Computed values

According to r²SCAN, AgGaSc in P63/mmc, #194 has a width of hyperbolic range of 0.00 eV and a mean interband ε2 from 800 to 2500 nm of 15.